Simulation summary

Q: What does r2SCAN+U+rVV10 give for Co(AsF$_6$)$_2$ (P-1, no. 2)?
A: The C$_{24}$ is 0.4 GPa, the C$_{25}$ is 1.2 GPa, the C$_{26}$ is 1.4 GPa, the C$_{34}$ is -0.5 GPa, the C$_{35}$ is -3.3 GPa and the C$_{36}$ is 3.1 GPa.

Q: What does r2SCAN give for WRuZn (P4/nmm, no. 129)?
A: The C$_{11}$ is 366 GPa, the C$_{12}$ is 195 GPa, the C$_{13}$ is 163 GPa, the C$_{33}$ is 291 GPa, the C$_{44}$ is 127 GPa and the C$_{66}$ is 143 GPa.

Q: What does r2SCAN give for Hg$_2$CdO$_2$(SO$_4$) (P-1, no. 2)?
A: The C$_{44}$ is 14.5 GPa, the C$_{55}$ is 6.4 GPa, the C$_{66}$ is 19.7 GPa, the C$_{14}$ is -8.9 GPa, the C$_{15}$ is 1.1 GPa and the C$_{16}$ is -2.9 GPa.

Q: What does r2SCAN give for AgRhF4 (P21/c)?
A: The C$_{46}$ is -9.1 GPa.

Q: What does r2SCAN+rVV10 give for C$_{25}$H$_{35}$NO$_4$ (P1, no. 1)?
A: The C$_{11}$ is 15.7 GPa, the C$_{12}$ is 6.9 GPa, the C$_{13}$ is 10.4 GPa, the C$_{22}$ is 18.1 GPa, the C$_{23}$ is 3.3 GPa and the C$_{33}$ is 16.5 GPa.

Task: estimate the r2SCAN+rVV10 result for CsYbS$_2$ (R-3m, no. 166).
Answer: C$_{11}$ 82.5 GPa, C$_{12}$ 21.5 GPa, C$_{13}$ 27.2 GPa, C$_{33}$ 93.2 GPa, C$_{44}$ 25.7 GPa and C$_{14}$ 10.2 GPa

Q: What does r2SCAN give for MgNb$_2$Co$_2$ (P4/mbm, no. 127)?
A: The C$_{11}$ is 219 GPa, the C$_{12}$ is 124 GPa, the C$_{13}$ is 91.9 GPa, the C$_{33}$ is 269 GPa, the C$_{44}$ is 66.9 GPa and the C$_{66}$ is 91.1 GPa.

Task: estimate the r2SCAN result for monoclinic BaThP₂O₈ (C2/c).
Answer: C$_{44}$ 52.5 GPa, C$_{55}$ 20.7 GPa, C$_{66}$ 15.1 GPa, C$_{15}$ 8.5 GPa, C$_{25}$ 0.7 GPa and C$_{35}$ -9.5 GPa

Task: estimate the r2SCAN+rVV10 result for SnI2O6F2 (P21).
Answer: C$_{44}$ 15.6 GPa, C$_{55}$ 44.7 GPa, C$_{66}$ 13.0 GPa, C$_{15}$ 0.0 GPa, C$_{25}$ -3.9 GPa and C$_{35}$ 21.0 GPa

Task: estimate the r2SCAN result for MgAg3In3 (R-3).
Answer: C$_{15}$ 2.4 GPa

Q: What does r2SCAN give for Zr4CON2 (P2/m)?
A: The C$_{46}$ is 33.4 GPa.

Q: What does r2SCAN+U give for NbWO$_4$ (Cmmm, no. 65)?
A: The C$_{11}$ is 494 GPa, the C$_{12}$ is 23.2 GPa, the C$_{13}$ is 232 GPa, the C$_{22}$ is 433 GPa, the C$_{23}$ is 129 GPa and the C$_{33}$ is 414 GPa.